Simulation summary

## pseudomorphic Mo on Ru(0001), 1 monolayer
r2SCAN+rVV10 results
work function Φ: 5.18 eV
shortest bond from the contact layer to a substrate Ru atom: 2.65 angstrom
Bader charge q per atom, first atomic layer: 0.20 e
magnitude of the Hirshfeld spin moment per top-layer atom: 0.00 μB
surface-layer d-band centre with respect to the Fermi level: -0.01 eV

## one Ir atom on free-standing graphene with a divacancy whose 4 rim atoms are replaced by N, where it lands, in a periodic sheet of 70 atoms
r2SCAN+rVV10 results
work function of the atom-bearing side: 4.31 eV

## initially bare cubic TaN(100), after replacing 1.3 N per nm² by 3 F each, 0.77 nm² cell
RPBE//r2SCAN+rVV10 results
remark: r2SCAN+rVV10's magnetism here may be an artefact; the starting surface has a lower form
work function Φ: 4.26 eV
modification-induced work function change, ΔΦ: 1.32 eV

## clean TiN(100) surface, full inhibitor layer of acetylacetone (enol) (bound by Hacac → C5H7O2* + ½ H2), 1.78 nm² cell, 3.4 molecules per nm²
r2SCAN+rVV10 results
remark: its electronic state is in doubt
work function Φ: 2.56 eV

## bare W(110), inhibitor layer of hexamethyldisilazane (bound by SiMe3(NHSiMe3) → Si2C6H18N* + ½ H2), 1.48 nm² cell, 0.7 molecules per nm²
r2SCAN+rVV10 results
work function Φ: 3.73 eV

## Os (P6₃/mmc), freestanding (101̄0) thin film (t = 3.09 nm), 26 atomic layers, both faces Os-terminated and cut 0.79 Å above the next layer
r2SCAN results
remark: this method missed its lab check on elements' work functions; magnetic here, unlike the bulk, perhaps spuriously
work function: 5.10 eV

## one Bi atom on free-standing graphene with a six-atom hole (one ring), where it lands, in a periodic sheet of 66 atoms
r2SCAN+rVV10 results
work function of the atom-bearing side: 4.41 eV

## one Sb atom on free-standing monolayer 1H-TaS2 with one S vacancy in the upper face, where it lands from above, in a periodic sheet of 47 atoms
rev-vdW-DF2 results
work function of the atom-bearing side: 5.89 eV

## H adatoms on the Si-terminated (011) surface of IrSi (axes b < a < c), 1.57 nm² cell
rev-vdW-DF2 results
remark: the thin slab's top layer has slid
Φ at 15.3 adsorbates per nm²: 4.94 eV
q_Bader per adsorbate (average, 15.3 nm⁻²): -0.26 e

## CO overlayer on NiAl(110) with both Al and Ni exposed, 0.94 nm² cell
rev-vdW-DF2 results
Φ at 8.5 adsorbates per nm²: 5.56 eV
q_Bader per adsorbate (average, 8.5 nm⁻²): -0.25 e
Φ at 9.6 adsorbates per nm²: 5.57 eV
q_Bader per adsorbate (average, 9.6 nm⁻²): -0.28 e
Φ at 10.7 adsorbates per nm²: 5.58 eV
q_Bader per adsorbate (average, 10.7 nm⁻²): -0.30 e

## adlayer of dmpd on Ru(10-15), 1.69 nm² cell, dmpd: 2,4-dimethylpentadienyl
rev-vdW-DF2 results
remark: a forced packing, past saturation
Φ at 3.0 adsorbates per nm²: 3.61 eV
q_Bader per adsorbate (average, 3.0 nm⁻²): -0.56 e

## an adlayer of IrCp on Ir(211), 1.82 nm² cell
rev-vdW-DF2 results
Φ at 4.4 adsorbates per nm²: 3.60 eV
q_Bader per adsorbate (average, 4.4 nm⁻²): 0.01 e

## Cs adatom on free-standing graphene with a hexavacancy (one six-membered ring missing) whose 6 rim atoms are replaced by O, where it lands, in a periodic sheet of 66 atoms
r2SCAN+rVV10 results
work function of the atom-bearing side: 2.65 eV

## F/C54-TiSi₂(131) (atomic adlayer, Si/Ti-terminated surface, a < b < c), 1.11 nm² cell
rev-vdW-DF2 results
Φ at 12.7 adsorbates per nm²: 6.66 eV
q_Bader per adsorbate (average, 12.7 nm⁻²): -0.78 e

## one Au atom on free-standing monolayer 1T-TiS2 with two S vacancies, one in each face and as close as they can be, where it lands, in a periodic sheet of 46 atoms
r2SCAN+rVV10 results
work function of the atom-bearing side: 5.52 eV

## an adlayer of NO on Al-terminated RuAl(100), 1.07 nm² cell
rev-vdW-DF2 results
remark: at best metastable in rev-vdW-DF2
Φ at 3.7 adsorbates per nm²: 4.83 eV
q_Bader per adsorbate (average, 3.7 nm⁻²): -2.40 e
Φ at 7.4 adsorbates per nm²: 5.58 eV
q_Bader per adsorbate (average, 7.4 nm⁻²): -2.33 e
Φ at 8.4 adsorbates per nm²: 5.74 eV
q_Bader per adsorbate (average, 8.4 nm⁻²): -2.33 e

## epitaxial Pd strained to the in-plane lattice of W(110), 1 monolayer
r2SCAN+rVV10 results
work function Φ: 4.38 eV
shortest bond from the contact layer to a substrate W atom: 2.67 angstrom
Bader charge q per atom, first atomic layer: -0.37 e
magnitude of the Hirshfeld spin moment per top-layer atom: 0.00 μB
surface-layer d-band centre with respect to the Fermi level: -2.68 eV

## NO overlayer on Al₃Sc(111) with both Al and Sc exposed, 1.16 nm² cell
rev-vdW-DF2 results
remark: at best metastable in rev-vdW-DF2
Φ at 6.9 adsorbates per nm²: 6.31 eV
q_Bader per adsorbate (average, 6.9 nm⁻²): -2.17 e

## an adlayer of atomic Si on Ni-terminated δ-Ni2Si(100) (axes b < a < c), 1.05 nm² cell
rev-vdW-DF2 results
remark: the surface itself rearranges
Φ at 19.1 adsorbates per nm²: 4.57 eV
q_Bader per adsorbate (average, 19.1 nm⁻²): 0.11 e

## epitaxial Ti film lattice-matched in plane to the bare ZrN(100) substrate, 2 monolayers
r2SCAN+rVV10 results
work function Φ: 3.32 eV
shortest bond from the contact layer to a substrate N atom: 2.06 angstrom
magnitude of the Hirshfeld spin moment per top-layer atom: 0.00 μB
surface-layer d-band centre with respect to the Fermi level: 1.06 eV

## pseudomorphic Fe on TiN(111), with a full layer of O in the places of the next N, 3 monolayers
r2SCAN+rVV10 results
remark: an idealized termination
work function Φ: 3.99 eV
shortest bond from the contact layer to a substrate O atom: 1.94 angstrom
Bader charge q per atom, first atomic layer: 0.36 e
magnitude of the Hirshfeld spin moment per top-layer atom: 3.17 μB
surface-layer d-band centre with respect to the Fermi level: -1.33 eV

## F-adsorbed Al(111) (θ = 29.0 F/nm², initially adsorbate-free surface), 0.83 nm² cell
r2SCAN+rVV10 results
remark: a rebuilt layer, which a real surface needn't reach; this method missed its lab check on level shifts
work function Φ: 4.07 eV
modification-induced work function change, ΔΦ: -0.11 eV

## MoSi2 (I4/mmm), free-standing 1.17 nm thick (001) film, 9 atomic layers, both faces Si-terminated and cut 1.29 Å above the next Mo layer, with 9.7 H atoms/nm² adsorbed in an ordered layer on the top face
RPBE on rescaled r2SCAN geometries results
remark: this method missed its lab check on elements' work functions
average work function of the top and bottom surfaces: 4.58 eV

## epitaxial Nb strained to the in-plane lattice of Rh(111), 3 monolayers
r2SCAN+rVV10 results
remark: the slab's magnetism may be an artefact
work function Φ: 5.37 eV
shortest bond from the contact layer to a substrate Rh atom: 2.74 angstrom
Bader charge q per atom, first atomic layer: 0.37 e
magnitude of the Hirshfeld spin moment per top-layer atom: 0.00 μB
surface-layer d-band centre with respect to the Fermi level: 0.87 eV